First-principles data

crystal	space group	case	functional	calculated E_gap [eV]
Hf₆C₃N₂O	C2/m, monoclinic	(100) surface plane, 13.7-Å-thick slab	MS-B86bl	0.00
Rb2O	-	(10-10) film, about 14 Å thick, with Cs for the outermost Rb	HSE12s	1.13
HfSi	-	slab cut parallel to the (001) plane, around 8 Å in thickness	PBEsol	0.00
NaMn3O6	C2/m	(010) surface, 8.4 Å film	HSE06	2.67